{"formula": "P1 S9 Te2 Zr6", "case": "two-dimensional structure, middle pair", "xc": "r2SCAN meta-GGA", "VBM depth below vacuum [eV]": 6.07}
{"formula": "Ag1 Au5", "sg": "P4/mmm", "case": "neutral nitrogen interstitial, Ag-rich case, periodic cell with 24 atoms", "xc": "MS-B86bl", "remark": "doubtful: it includes the strain energy of another functional's geometry", "defect formation energy [eV]": 4.29}
{"formula": "HfGe2SiO8", "sg": "C2/m", "case": "neutral Ge vacancy, 24-atom cell, from the pure elements", "xc": "r2SCAN+rVV10", "remark": "doubtful: it includes the strain energy of another functional's geometry", "defect formation energy [eV]": 11.18}
{"formula": "YGa3", "sg": "Pm-3m", "xc": "r2SCAN+rVV10", "remark": "doubtful: it includes the strain energy of another functional's geometry", "ΔH_f [eV per atom]": -0.57}